Relaxed structures from a DFT study of interstitial As in MgZnSe2 (P-4m2)

They can include metastable forms and reference structures, such as a clean host or a free molecule. Learned potentials proposed many of the starting structures, and made any amorphous part.

A periodic cell (AsMg24Se48Zn24, charge -1), relaxed in r2SCAN+rVV10:
97
Lattice="0 8.1612 11.6317 8.1612 -12.2419 0 8.1612 12.2419 0" pbc="T T T"
Mg 3.89 0.079 0.03
Mg 12.281 0.058 0.018
Mg 3.921 4.019 0.02
Mg 12.291 4.054 0.005
As 1.238 2.04 1.032
Se 15.12 2.042 1.066
Se 8.135 -6.141 1.488
Se 4.023 -2.007 1.508
Se 8.123 -2.037 1.511
Se 12.211 -2.017 1.508
Se 8.13 2.059 1.48
Se 4.035 6.114 1.49
Se 12.212 6.136 1.489
Se 8.136 6.155 1.474
Se 8.133 10.24 1.5
Se 4.283 2.047 1.596
Se 11.956 2.058 1.577
Zn 6.094 -6.112 2.856
Zn 10.162 -6.136 2.876
Zn 6.072 -2.023 2.883
Zn 10.169 -2.017 2.889
Zn 6.093 6.133 2.852
Zn 10.168 6.143 2.869
Zn 6.098 10.22 2.872
Zn 10.156 10.235 2.898
Zn 6.234 2.038 2.977
Zn 10.021 2.06 2.985
Zn 2.213 2.033 3.132
Zn 13.915 2.038 3.102
Se 6.099 8.171 4.249
Se 6.074 -4.074 4.256
Se 10.162 -4.072 4.256
Se 6.115 -0.019 4.32
Se 10.149 -0.002 4.318
Se 14.239 -0.033 4.341
Se 6.136 4.123 4.277
Se 10.142 4.132 4.291
Se 14.234 4.13 4.306
Se 10.153 8.177 4.266
Se 2.039 4.137 4.363
Se 10.204 12.188 4.397
Mg 8.118 -4.08 5.78
Mg 12.195 -0.013 5.838
Mg 16.282 4.034 5.807
Mg 4.106 4.089 5.798
Mg 12.192 4.141 5.787
Mg 8.13 4.18 5.833
Mg 4.051 8.169 5.766
Mg 8.118 8.191 5.807
Mg 12.196 8.186 5.785
Mg 4.093 -0.025 5.872
Mg 8.132 -0.002 5.86
Mg 8.128 12.234 5.858
Se 8.106 -6.148 7.262
Se 8.12 -2.061 7.332
Se 4.042 2.061 7.316
Se 8.128 2.108 7.28
Se 12.268 2.09 7.26
Se 4.117 6.125 7.277
Se 12.158 6.15 7.308
Se 4.065 10.182 7.322
Se 8.121 6.19 7.377
Se 8.121 10.197 7.38
Se 12.215 10.176 7.367
Se 8.127 14.27 7.367
Zn 10.215 2.121 8.591
Zn 2.034 6.067 8.568
Zn 14.222 6.107 8.635
Zn 10.175 -2.046 8.698
Zn 6.092 2.09 8.674
Zn 10.165 6.179 8.749
Zn 10.175 10.205 8.748
Zn 6.076 14.269 8.742
Zn 10.185 14.271 8.731
Zn 6.101 -2.05 8.751
Zn 6.073 6.181 8.753
Zn 6.071 10.203 8.756
Se 10.209 0.102 9.911
Se 2.023 8.06 9.92
Se 6.113 0.071 10.014
Se 14.259 8.088 10.025
Se 2.008 4.091 10.061
Se 6.085 4.112 10.094
Se 10.172 4.106 10.072
Se 14.237 4.091 10.077
Se 6.029 12.248 10.129
Se 10.204 12.248 10.122
Se 6.016 8.184 10.162
Se 10.191 8.185 10.152
Mg 8.216 -0.015 11.549
Mg 8.198 -4.061 11.555
Mg 4.036 4.114 11.607
Mg 8.133 4.077 11.611
Mg 12.201 4.092 11.612
Mg 8.102 8.167 11.622
Mg 8.114 12.262 11.595
Mg 8.126 16.371 11.589

A periodic cell (AsMg24Se48Zn24, charge +1), relaxed in r2SCAN+rVV10:
97
Lattice="0 8.1612 11.6317 8.1612 -12.2419 0 8.1612 12.2419 0" pbc="T T T"
Mg 8.133 -8.166 0.044
Mg 12.298 0.021 0.014
Se 11.937 2.2 1.346
Se 8.425 -10.367 1.492
Se 4.114 -1.993 1.498
Se 8.188 -2.031 1.511
Se 12.273 -2.025 1.52
Se 4.187 2.075 1.467
Se 8.092 2.067 1.488
Se 4.078 6.149 1.509
Se 8.152 6.112 1.509
Se 12.21 6.215 1.49
Se 8.244 10.13 1.501
Se 8.132 -6.118 1.552
Zn 6.074 -5.775 2.84
Zn 6.181 9.95 2.765
Zn 10.213 -6.096 2.897
Zn 10.21 -2.027 2.894
Zn 6.153 -1.902 2.881
Zn 6.136 2.088 2.926
Zn 10.032 2.09 2.926
Zn 13.467 2.899 2.937
Zn 6.11 6.078 2.886
Zn 10.181 6.153 2.889
Zn 10.278 10.183 2.912
Zn 2.301 2.02 2.956
As 15.384 1.76 3.64
Se 10.257 0.039 4.249
Se 10.21 -4.06 4.276
Se 6.121 -3.867 4.315
Se 2.167 -0.03 4.298
Se 6.181 0.075 4.302
Se 2.023 4.088 4.257
Se 6.092 4.095 4.307
Se 10.145 4.118 4.291
Se 6.139 8.081 4.3
Se 10.219 8.164 4.296
Se 6.29 11.858 4.367
Se 14.059 4.648 4.481
Mg 16.258 4.084 5.734
Mg 8.176 -4.047 5.81
Mg 8.227 0.021 5.809
Mg 12.281 0.034 5.786
Mg 4.044 4.1 5.816
Mg 8.117 4.095 5.839
Mg 4.085 8.179 5.802
Mg 8.182 8.158 5.823
Mg 12.245 8.198 5.833
Mg 4.171 0.003 5.853
Mg 8.341 12.214 5.888
Mg 12.052 4.206 5.973
Se 8.15 -6.114 7.292
Se 8.186 -2.012 7.337
Se 8.175 2.045 7.346
Se 4.101 2.063 7.336
Se 12.244 2.062 7.314
Se 4.075 6.14 7.318
Se 4.105 10.239 7.307
Se 8.135 14.32 7.3
Se 8.173 6.131 7.356
Se 12.2 6.23 7.444
Se 8.215 10.17 7.374
Se 12.269 10.221 7.377
Zn 10.191 14.344 8.649
Zn 6.154 -2.011 8.722
Zn 10.223 -2.011 8.699
Zn 10.2 2.033 8.735
Zn 6.14 2.064 8.728
Zn 2.024 6.143 8.667
Zn 6.115 6.132 8.699
Zn 14.301 6.146 8.707
Zn 6.141 10.221 8.697
Zn 6.125 14.31 8.707
Zn 10.165 6.173 8.803
Zn 10.233 10.201 8.756
Se 10.133 12.309 10.019
Se 6.126 0.017 10.123
Se 10.172 -0.004 10.132
Se 2.042 4.114 10.051
Se 6.133 4.1 10.098
Se 10.205 4.079 10.105
Se 14.29 4.104 10.087
Se 2.072 8.175 10.055
Se 6.132 8.174 10.068
Se 14.31 8.188 10.107
Se 6.108 12.27 10.062
Se 10.222 8.203 10.179
Mg 12.159 12.423 11.492
Mg 8.206 20.254 11.546
Mg 8.17 4.074 11.625
Mg 12.249 4.104 11.607
Mg 4.072 4.158 11.577
Mg 4.102 8.186 11.591
Mg 8.142 8.172 11.626
Mg 4.086 12.288 11.602
Mg 8.139 12.262 11.593
Mg 8.184 16.275 11.58

A periodic cell (AsMg24Se48Zn24, charge +3), relaxed in r2SCAN+rVV10:
97
Lattice="0 8.1612 11.6317 8.1612 -12.2419 0 8.1612 12.2419 0" pbc="T T T"
Mg 4.117 -4.104 0.031
Mg 8.171 -4.109 0.027
Mg 12.226 -4.09 0.008
Mg 8.159 0.001 0
Mg 4.119 4.096 0.014
Mg 8.17 4.103 0.018
Mg 12.226 4.083 0.008
Mg 8.154 8.204 0.005
Mg 4.217 0.008 0.127
Mg 12.133 0.006 0.054
As 8.114 12.262 0.26
Se 8.168 -6.179 1.532
Se 8.182 -2.044 1.516
Se 12.262 -2.037 1.515
Se 8.18 2.041 1.513
Se 12.253 2.042 1.53
Se 4.102 6.122 1.525
Se 12.239 6.102 1.535
Se 8.161 6.169 1.52
Se 4.119 -2.056 1.551
Se 4.133 2.071 1.557
Se 8.241 -10.233 1.691
Se 8.237 10.27 1.675
Zn 6.115 -6.135 2.882
Zn 10.228 -6.134 2.873
Zn 6.176 -2.029 2.912
Zn 10.206 -2.02 2.883
Zn 10.191 2.038 2.908
Zn 6.191 2.058 2.936
Zn 6.13 6.116 2.903
Zn 10.198 6.106 2.899
Zn 14.18 2.015 3.004
Zn 6.018 10.235 3.004
Zn 2.233 2.046 3.052
Zn 10.383 10.225 3.061
Se 10.261 -4.08 4.232
Se 6.096 -4.09 4.257
Se 6.135 0 4.293
Se 10.23 -0.007 4.285
Se 2.077 4.114 4.323
Se 6.145 4.093 4.297
Se 10.179 4.068 4.27
Se 14.285 4.081 4.293
Se 10.186 8.144 4.292
Se 6.148 8.168 4.281
Se 2.059 0.022 4.37
Se 6.126 12.247 4.359
Mg 8.188 -4.08 5.613
Mg 4.121 0.064 5.836
Mg 8.183 0.078 5.753
Mg 12.205 4.02 5.775
Mg 4.132 4.085 5.832
Mg 8.171 4.071 5.83
Mg 4.1 8.164 5.789
Mg 8.163 8.16 5.839
Mg 12.231 8.15 5.789
Mg 8.171 16.243 5.77
Mg 12.226 0.012 5.852
Mg 8.169 12.254 5.887
Se 8.164 -6.111 7.326
Se 8.162 -2.05 7.324
Se 4.126 6.144 7.343
Se 8.149 6.112 7.341
Se 12.135 6.08 7.258
Se 4.117 10.185 7.342
Se 12.143 10.222 7.264
Se 8.172 2.024 7.358
Se 12.242 2.04 7.366
Se 4.1 2.069 7.375
Se 8.151 10.196 7.354
Se 8.17 14.307 7.382
Zn 5.92 -1.879 8.643
Zn 14.073 5.948 8.637
Zn 10.318 -1.842 8.695
Zn 6.14 2.075 8.735
Zn 10.204 2.09 8.728
Zn 2.167 5.926 8.697
Zn 10.152 6.114 8.741
Zn 10.162 10.212 8.744
Zn 10.222 14.247 8.734
Zn 6.115 14.257 8.734
Mg 8.114 -4.081 8.804
Zn 6.162 6.109 8.758
Zn 6.153 10.21 8.757
Se 14.042 8.152 9.909
Se 6.118 0.009 10.117
Se 10.209 0.049 10.15
Se 6.14 4.081 10.131
Se 10.197 4.093 10.124
Se 14.278 4.07 10.121
Se 6.116 8.161 10.111
Se 10.181 8.161 10.093
Se 6.138 12.241 10.117
Se 10.202 12.234 10.118
Se 2.08 8.167 10.175
Se 10.213 16.281 10.157
Mg 8.154 -0.038 11.63

A periodic cell (AsMg24Se48Zn24, atomic moments summing to 0.5 μB), relaxed in r2SCAN+rVV10:
97
Lattice="0 8.1612 11.6317 8.1612 -12.2419 0 8.1612 12.2419 0" pbc="T T T"
Mg 4.078 -4.067 0.002
Mg 8.162 -4.102 0.016
Mg 12.226 -4.077 0
Mg 4.06 0.035 0.05
Mg 8.142 -0.01 0.017
Mg 12.225 0.015 0.024
Mg 4.032 4.041 0.009
Mg 12.259 4.056 0.001
Mg 8.153 8.205 0.006
Se 15.244 2.048 1.108
As 1.28 2.152 1.127
Se 8.154 -6.183 1.494
Se 8.156 -2.053 1.535
Se 4.081 -2.032 1.54
Se 12.234 -2.036 1.534
Se 8.171 2.049 1.498
Se 4.068 6.109 1.511
Se 8.154 6.141 1.499
Se 12.235 6.115 1.504
Se 8.17 10.257 1.536
Se 4.324 2.045 1.598
Se 12.019 2.044 1.569
Zn 6.109 -6.127 2.872
Zn 10.191 -6.143 2.88
Zn 6.122 -2.042 2.924
Zn 10.193 -2.044 2.922
Zn 6.117 6.131 2.881
Zn 10.19 6.122 2.88
Zn 6.116 10.205 2.898
Zn 10.216 10.197 2.921
Zn 6.276 2.045 3.002
Zn 10.072 2.035 2.987
Zn 13.926 2.013 3.138
Zn 2.337 1.967 3.218
Se 6.112 -4.098 4.279
Se 10.185 -4.1 4.277
Se 6.153 -0.019 4.336
Se 10.187 -0.02 4.332
Se 6.141 4.12 4.308
Se 10.17 4.109 4.297
Se 14.27 4.11 4.318
Se 10.183 8.148 4.279
Se 6.117 8.164 4.276
Se 2.066 4.112 4.358
Se 10.251 12.146 4.432
Se 6.104 12.195 4.363
Mg 8.147 -4.094 5.806
Mg 4.115 4.13 5.845
Mg 8.158 4.143 5.839
Mg 12.212 4.119 5.802
Mg 4.072 8.161 5.796
Mg 8.149 8.17 5.813
Mg 12.225 8.155 5.793
Mg 8.156 16.305 5.841
Mg 4.149 -0.019 5.903
Mg 8.171 -0.012 5.872
Mg 12.217 -0.022 5.87
Mg 8.159 12.245 5.879
Se 8.145 -6.127 7.336
Se 4.063 2.077 7.334
Se 8.154 2.085 7.311
Se 12.28 2.079 7.297
Se 12.184 6.132 7.325
Se 8.153 -2.071 7.355
Se 4.096 6.154 7.36
Se 8.145 6.161 7.37
Se 4.079 10.17 7.354
Se 8.148 10.187 7.366
Se 12.224 10.158 7.355
Se 8.161 14.287 7.38
Zn 10.227 2.13 8.634
Zn 6.1 -2.062 8.712
Zn 10.2 -2.031 8.722
Zn 6.109 2.108 8.683
Zn 2.038 6.112 8.7
Zn 14.231 6.072 8.668
Zn 10.18 6.153 8.746
Zn 6.112 10.196 8.746
Zn 10.189 10.198 8.742
Zn 6.11 14.276 8.748
Zn 6.117 6.155 8.759
Zn 10.211 14.287 8.752
Se 6.063 0.053 9.989
Se 10.247 0.099 9.963
Se 14.197 8.097 10.025
Se 2.036 4.096 10.115
Se 6.124 4.104 10.12
Se 10.191 4.106 10.103
Se 14.27 4.081 10.112
Se 2.045 8.145 10.086
Se 6.097 8.173 10.143
Se 10.184 8.174 10.133
Se 6.091 12.238 10.116
Se 10.207 12.242 10.112
Mg 8.157 0.05 11.429
Mg 16.249 8.107 11.512
Mg 8.148 12.255 11.616

A periodic cell (AsMg24Se48Zn24, charge +2, atomic moments summing to 0.5 μB), relaxed in r2SCAN+rVV10:
97
Lattice="0 8.1612 11.6317 8.1612 -12.2419 0 8.1612 12.2419 0" pbc="T T T"
Mg 4.072 -4.089 0.015
Mg 8.136 -4.119 0.023
Mg 12.206 -4.098 0.008
Mg 4.086 4.076 0.001
Mg 8.146 4.105 0.002
Mg 12.207 4.087 0.008
Mg 4.114 0 0.061
Mg 12.17 0.01 0.078
As 0.555 0.03 0.507
Se 8.147 -6.196 1.514
Se 8.137 -2.056 1.516
Se 12.199 -2.053 1.534
Se 4.048 -2.047 1.535
Se 4.052 2.05 1.537
Se 8.136 2.038 1.494
Se 4.065 6.105 1.524
Se 12.217 6.115 1.526
Se 8.145 6.184 1.487
Se 12.188 2.06 1.551
Se 8.119 -10.167 1.717
Se 8.115 10.226 1.706
Zn 6.097 -6.141 2.878
Zn 10.19 -6.125 2.885
Zn 6.111 -2.033 2.89
Zn 10.153 -2.035 2.903
Zn 6.126 2.026 2.89
Zn 10.125 2.036 2.92
Zn 6.115 6.12 2.884
Zn 10.167 6.104 2.887
Zn 14.128 2.045 3.009
Zn 2.115 2.079 3.017
Zn 5.958 10.228 3.016
Zn 10.272 10.195 3.024
Se 6.084 -4.09 4.248
Se 6.145 4.066 4.242
Se 10.207 -4.087 4.266
Se 2.032 0.02 4.329
Se 6.108 -0.009 4.287
Se 10.173 -0.011 4.298
Se 14.283 0.022 4.338
Se 2.032 4.125 4.335
Se 10.152 4.075 4.277
Se 14.254 4.103 4.323
Se 6.124 8.149 4.281
Se 10.17 8.128 4.299
Mg 8.141 -4.087 5.689
Mg 4.08 0.025 5.819
Mg 8.137 0.023 5.801
Mg 12.223 0.076 5.795
Mg 4.13 4.002 5.759
Mg 8.134 4.063 5.832
Mg 12.177 4.058 5.802
Mg 16.3 4.054 5.816
Mg 4.082 8.143 5.783
Mg 12.22 8.147 5.787
Mg 8.14 8.154 5.838
Mg 8.162 12.251 5.867
Se 4.217 6.051 7.216
Se 4.21 10.242 7.215
Se 8.139 6.107 7.348
Se 12.145 6.105 7.298
Se 12.158 10.202 7.284
Se 8.145 -6.082 7.381
Se 8.148 -2.085 7.375
Se 4.073 2.035 7.361
Se 8.14 2.017 7.363
Se 12.213 2.057 7.369
Se 8.156 10.195 7.351
Se 8.148 14.303 7.369
Zn 10.414 -1.883 8.58
Zn 2.255 5.94 8.57
Zn 5.923 -1.966 8.709
Zn 6.101 2.053 8.738
Zn 10.176 2.058 8.741
Zn 14.077 6.039 8.714
Zn 10.143 6.113 8.745
Zn 10.164 10.198 8.746
Zn 6.1 14.263 8.728
Zn 10.195 14.266 8.732
Zn 6.143 6.112 8.756
Zn 6.146 10.196 8.75
Mg 8.228 -4.082 9.051
Se 2.439 8.149 9.742
Se 6.093 -0.004 10.119
Se 10.204 -0.019 10.102
Se 2.038 4.089 10.104
Se 6.105 4.074 10.125
Se 10.169 4.077 10.124
Se 14.253 4.074 10.119
Se 6.12 8.155 10.117
Se 10.201 8.156 10.111
Se 14.14 8.159 10.059
Se 6.111 12.237 10.108
Se 10.184 12.24 10.106
Mg 8.15 -0.058 11.596
Mg 8.157 8.149 11.625
Mg 8.146 16.399 11.608

A periodic cell (AsMg24Se48Zn24, charge -1), relaxed in r2SCAN+rVV10:
97
Lattice="0 8.1612 11.6317 8.1612 -12.2419 0 8.1612 12.2419 0" pbc="T T T"
Mg 8.143 -12.147 0.04
Mg 8.123 -8.136 0.008
Mg 4.034 -4.105 0.034
Mg 8.123 -4.096 0.058
Mg 12.258 -4.11 0.06
Mg 8.134 8.156 0.06
Se 4.105 -1.999 1.458
Se 12.207 -2.026 1.507
Se 8.122 2.004 1.454
Se 12.3 2.031 1.475
Se 4.005 2.062 1.496
Se 8.123 6.095 1.528
Se 12.235 6.09 1.517
Se 8.135 10.266 1.489
Se 8.131 -10.134 1.578
Se 8.12 -6.133 1.577
Se 8.128 -2.057 1.559
Se 4.055 6.092 1.555
Zn 6.069 2.02 2.823
Zn 10.211 1.983 2.76
Zn 10.223 10.277 2.807
Zn 10.177 -6.118 2.936
Zn 6.075 -2.062 2.934
Zn 10.185 -2.054 2.92
Zn 2.016 2.098 2.938
Zn 6.098 6.104 2.943
Zn 10.183 6.11 2.894
Zn 6.089 10.241 2.873
Zn 6.076 -6.128 2.955
Zn 14.248 2.101 2.967
Se 10.201 3.974 4.114
Se 10.215 8.252 4.118
Se 6.109 3.996 4.218
Se 6.114 8.223 4.214
Se 6.034 -4.082 4.326
Se 10.201 -4.077 4.31
Se 2.02 0.028 4.271
Se 6.081 0.006 4.265
Se 10.178 0.004 4.252
Se 14.254 0.024 4.291
Se 2.039 4.102 4.34
Se 14.187 4.102 4.368
Mg 8.218 4.086 5.746
Mg 8.117 -4.068 5.793
Mg 4.052 0.004 5.807
Mg 8.133 0.039 5.776
Mg 12.202 0.035 5.8
Mg 4.131 4.13 5.842
Mg 16.279 4.081 5.818
Mg 4.122 8.137 5.828
Mg 8.222 8.133 5.752
Mg 8.141 12.228 5.802
Mg 12.053 4.162 5.87
Mg 12.089 8.095 5.86
Se 6.988 6.105 6.894
As 9.426 6.108 6.861
Se 8.158 -6.11 7.314
Se 8.143 -2.011 7.3
Se 4.051 2.054 7.333
Se 8.133 2.065 7.326
Se 12.182 2.066 7.342
Se 4.061 10.218 7.314
Se 8.147 10.176 7.315
Se 12.213 10.197 7.326
Se 8.128 14.274 7.33
Se 3.814 6.135 7.404
Se 12.456 6.128 7.439
Zn 6.109 -2.027 8.689
Zn 10.176 -2.017 8.688
Zn 6.099 2.053 8.694
Zn 10.151 2.064 8.734
Zn 6.108 10.211 8.679
Zn 10.178 10.184 8.705
Zn 6.075 14.296 8.702
Zn 10.168 14.299 8.711
Zn 1.89 6.148 8.832
Zn 14.421 6.109 8.796
Zn 5.783 6.111 8.925
Zn 10.386 6.109 8.972
Se 6.106 0.011 10.08
Se 10.155 0.006 10.1
Se 1.998 8.219 10.127
Se 6.096 8.205 10.123
Se 14.322 8.196 10.1
Se 6.085 12.247 10.08
Se 10.172 12.246 10.083
Se 6.123 16.296 10.143
Se 10.152 16.315 10.143
Se 6.079 4.039 10.167
Se 10.197 4.019 10.232
Se 10.219 8.217 10.197
Mg 8.14 8.109 11.63
Mg 4.059 8.214 11.609
Mg 12.295 8.16 11.62
Mg 8.127 12.239 11.609
Mg 12.219 12.237 11.597
Mg 4.044 12.26 11.608

A periodic cell (AsMg12Se24Zn12, charge -1), relaxed in r2SCAN+rVV10 with forces of up to 0.13 eV/Å left:
49
Lattice="-4.0806 -8.1612 -5.8158 4.0806 -8.1612 5.8158 -8.1612 4.0806 5.8158" pbc="T T T"
Zn -6.354 -6.153 -2.786
Zn -2.015 -6.094 -2.352
Se -1.906 -12.214 -1.501
Se -6.271 -4.116 -1.487
Se -6.132 -8.162 -1.402
Se -1.994 -8.232 -1.262
Se -2.099 -3.962 -1.254
Mg -3.949 -12.315 0.012
Mg -12.142 -4.049 -0.003
Mg -8.449 -3.947 0.011
Mg -8.2 -8.098 0.075
Mg -4.105 -8.144 0.13
Mg -4.271 -3.973 0.094
Mg 0.095 -8.21 0.172
Mg 0.001 -4.015 0.169
As -10.096 -2.021 1.18
Se -7.393 -2.01 1.25
Se -0.599 -14.309 1.322
Se -4.08 -10.259 1.508
Se -8.19 -5.999 1.505
Se -4.039 -6.038 1.535
Se -0.016 -10.31 1.584
Se 0.059 -6.107 1.594
Se 0.099 -1.946 1.625
Se -3.925 -1.993 1.656
Zn -6.162 -10.233 2.803
Zn -6.124 -6.011 2.808
Zn -2.082 -10.242 2.947
Zn 1.998 -10.245 2.948
Zn -1.998 -6.105 2.932
Zn -10.123 -6.085 2.995
Zn 2.085 -6.131 3.009
Zn -1.911 -2.023 3.003
Zn -5.912 -1.994 3.127
Se -6.124 -8.099 4.025
Se -6.215 -12.333 4.066
Se -2.074 -8.146 4.244
Se 2.048 -8.222 4.302
Se -1.957 -4.09 4.347
Se -6.098 -4.093 4.358
Se -6.173 0.059 4.39
Mg -4.242 -8.255 5.741
Mg -0.029 -8.219 5.8
Mg -4.028 -4.141 5.835
Mg -7.907 -8.257 5.85
Se -4.219 -6.227 7.277
Se -0.14 -6.198 7.323
Se -4.139 -2.058 7.29
Zn -2.19 -6.226 8.604

A periodic cell (AsMg12Se24Zn12, charge -1), relaxed in r2SCAN+rVV10:
49
Lattice="-4.0806 -8.1612 -5.8158 4.0806 -8.1612 5.8158 -8.1612 4.0806 5.8158" pbc="T T T"
Zn -6.353 -6.259 -2.968
Zn -2.345 -5.91 -2.503
Se -6.167 -4.168 -1.729
Se -2.069 -12.134 -1.612
Se -6.233 -8.174 -1.437
Se -2.158 -8.036 -1.283
Se -2.214 -3.87 -1.299
Mg -8.212 -4.23 -0.245
Mg -0.114 -12.308 -0.071
Mg -4.236 -8.162 0.12
Mg -0.028 -8.121 0.068
Mg -4.387 -3.973 0.113
Mg -0.068 -3.981 0.105
As -9.558 -2.413 1.234
Se -7.085 -2.295 1.176
Se -0.265 -14.304 1.522
Se -4.177 -10.279 1.495
Se -0.063 -10.24 1.466
Se -8.112 -6.112 1.481
Se -4.136 -6.065 1.549
Se -0.03 -6.066 1.546
Se -3.839 -1.998 1.643
Se 0.152 -1.895 1.564
Zn -10.006 -4.764 2.247
Zn -2.111 -10.211 2.821
Zn -6.217 -10.276 2.867
Zn 1.93 -10.198 2.88
Zn -6.142 -6.13 2.936
Zn -2.069 -6.103 2.894
Zn 1.982 -6.033 3.01
Zn -1.817 -2.016 3.001
Zn -5.785 -2.084 3.176
Se -6.259 -12.403 4.107
Se -6.202 -8.214 4.209
Se -2.129 -8.176 4.202
Se 1.942 -8.163 4.239
Se -2.044 -4.099 4.321
Se -6.122 -4.15 4.402
Se -6.221 -0.016 4.352
Mg 3.997 -8.131 5.739
Mg -4.19 -8.472 5.772
Mg -0.1 -8.262 5.769
Mg 0.07 -4.155 5.754
Mg -4.062 -4.236 5.884
Mg -4.206 -0.053 5.903
Se -4.241 -6.378 7.272
Se -0.176 -6.215 7.259
Se -4.185 -2.144 7.331
Zn -2.212 -6.268 8.602

A periodic cell (AsMg12Se24Zn12, charge +1), relaxed in r2SCAN+rVV10:
49
Lattice="-4.0806 -8.1612 -5.8158 4.0806 -8.1612 5.8158 -8.1612 4.0806 5.8158" pbc="T T T"
Zn -6.109 -6.13 -2.909
Zn -2.051 -10.113 -2.849
Zn -2.004 -6.177 -1.853
Se -2.079 -12.22 -1.579
Se -6.045 -4.11 -1.566
Se -6.117 -8.114 -1.492
Se -1.997 -3.928 -1.243
Se -2.022 -8.433 -0.995
Mg -8.16 -4.13 -0.166
Mg -8.188 -8.098 0.005
Mg -4.152 -4.005 0.119
Mg -4.224 -8.194 0.202
Mg 0.153 -8.192 0.247
Mg 0.102 -3.941 0.192
Se -0.153 -14.211 1.198
Se -7.978 -1.975 1.237
Se -8.201 -6.043 1.535
Se -4.095 -10.28 1.591
Se 0.07 -10.306 1.605
Se -4.093 -6.071 1.565
Se 0.021 -6.054 1.565
Se -4.142 -1.962 1.597
Se -0.028 -1.862 1.633
As -10.205 -2.947 1.79
Zn -6.168 -10.232 2.858
Zn -2.024 -10.212 2.901
Zn -6.152 -6.063 2.884
Zn -2.028 -6.075 2.906
Zn -6.142 -1.984 3.01
Zn -2.095 -2.006 2.963
Se -6.126 -12.292 4.153
Se 2.019 -8.209 4.215
Se -6.128 -8.147 4.18
Se -1.987 -8.143 4.218
Se -2.056 -4.055 4.299
Se -6.177 -4.049 4.304
Se -6.165 0.07 4.31
Mg -8.158 -7.997 5.637
Mg -4.074 -8.034 5.622
Mg 0.018 -8.17 5.78
Mg -4.1 -4.05 5.8
Mg -0.001 -4.077 5.798
Se -4.075 -6.133 7.28
Se 0.057 -6.139 7.293
Se -4.109 -2.005 7.302
Zn -2.014 -6.152 8.611
Zn -6.047 -6.184 8.704
Zn -6.095 -2.04 8.737
Mg -4.082 -4.131 11.467

A periodic cell (AsMg12Se24Zn12, charge +1), relaxed in r2SCAN+rVV10:
49
Lattice="-4.0806 -8.1612 -5.8158 4.0806 -8.1612 5.8158 -8.1612 4.0806 5.8158" pbc="T T T"
Se -4.068 -6.1 -4.042
Zn -2.002 -10.225 -2.763
Zn -1.95 -6.046 -2.767
Zn -6.225 -6.113 -2.749
Se -2.077 -12.323 -1.506
Se -2.006 -8.13 -1.495
Se -2.088 -3.982 -1.464
Se -6.164 -8.168 -1.423
Se -6.206 -4.079 -1.387
Mg -0.046 -12.404 -0.012
Mg -4.047 -8.067 -0.019
Mg -0.026 -3.91 -0.021
Mg -8.169 -8.191 0.126
Mg -0.022 -8.175 0.068
Mg -4.131 -4.092 0.062
Mg -8.394 -4.078 0.202
As -11.4 -4.006 0.514
Se -0.154 -10.325 1.434
Se -3.983 -10.131 1.415
Se -0.146 -6.008 1.409
Se -8.169 -6.167 1.636
Se -4.124 -6.114 1.593
Se -4.114 -2.069 1.602
Se -8.135 -1.979 1.614
Se 0.016 -1.966 1.682
Zn 1.822 -10.296 2.791
Zn -5.944 -10.046 2.793
Zn 1.787 -6.061 2.827
Zn -2.076 -6.115 2.931
Zn -2.085 -10.255 2.983
Zn -6.132 -6.128 2.991
Zn -6.128 -2.067 3.005
Zn -2.122 -1.996 2.988
Se -5.606 -12.278 3.809
Se 1.699 -8.193 4.025
Se -2.087 -8.162 4.299
Se -2.026 -4.073 4.308
Se -6.119 -8.198 4.357
Se -6.13 -4.099 4.38
Se -6.093 0.001 4.365
Mg -0.048 -8.286 5.817
Mg -4.053 -4.092 5.816
Mg -4.071 -8.148 5.868
Mg -0.012 -4.096 5.852
Se 0.131 -6.23 7.231
Se -4.083 -6.083 7.454
Se -4.107 -2.125 7.486
Zn -1.859 -6.328 8.593
Mg -4.029 -4.063 9.586

A periodic cell (AsMg12Se24Zn12, charge +3), relaxed in r2SCAN+rVV10 with forces of up to 0.16 eV/Å left:
49
Lattice="-4.0806 -8.1612 -5.8158 4.0806 -8.1612 5.8158 -8.1612 4.0806 5.8158" pbc="T T T"
Zn -6.169 -6.123 -2.952
Se -2.063 -12.249 -1.572
Se -6.133 -8.151 -1.606
Se -6.138 -4.089 -1.616
Se -2.03 -4.116 -1.474
Se -2.027 -8.292 -1.335
Mg -8.199 -4.07 -0.162
Mg -4.245 -8.278 0.022
Zn -2.026 -6.148 0.018
Mg -4.231 -4.013 -0.014
Se -0.067 -14.257 1.367
Se -8.192 -6.06 1.418
Se -8.077 -1.985 1.35
Se -4.081 -10.269 1.497
Se 0.021 -10.306 1.538
Se -4.036 -6.13 1.454
Se -0.014 -6.13 1.461
Se -4.079 -2.02 1.482
Se -0.026 -1.974 1.51
Zn -10.204 -6.282 2.735
As -10.181 -2.11 2.748
Zn -6.146 -10.231 2.79
Zn -2.066 -10.202 2.86
Zn -6.287 -6.107 2.909
Zn -6.08 -2.011 2.881
Zn -2.072 -2.04 2.878
Zn -2.027 -6.119 2.998
Se -6.115 -8.168 4.142
Se -6.155 -12.229 4.191
Se -2.031 -8.186 4.235
Se -6.094 -4.072 4.199
Se -2.032 -4.06 4.244
Se -6.112 0.026 4.201
Se 2.002 -8.137 4.26
Mg -8.124 -8.111 5.663
Mg -4.108 -8.061 5.661
Mg -4.063 -4.09 5.746
Mg -4.084 0.035 5.722
Mg -0.039 -8.156 5.789
Mg -0.018 -4.105 5.774
Mg -8.002 0.09 5.826
Mg -7.983 -4.21 5.859
Se -4.081 -2.021 7.214
Se -4.046 -6.123 7.281
Se 0.011 -6.127 7.274
Zn -6.073 -5.889 8.52
Zn -1.999 -6.099 8.656
Zn -5.918 -2.036 8.763
Mg -4.069 -4.116 11.518
